Simulation summary

[rev-vdW-DF2] α-cristobalite SiO2(101) with a single-silanol density of 4.9 nm⁻², band of the O-H stretch of weakly hydrogen-bonded OH bonded to Si (the lower in wavenumber of 2 such; one mode per cell) at the reacting site after the step O-Hf(C5H5)(OH)2* + H2O → O-Hf(OH)3* + CpH (earlier: HfCp(NMe2)3 binds at O-H and loses NMe2 as HNMe2, then H2O replaces the grafted group's NMe2 with OH, releasing HNMe2 (twice)), 1.6 nm² cell (remark: the product may have lower forms): bond length averaged over the stretching bonds = 0.979 Å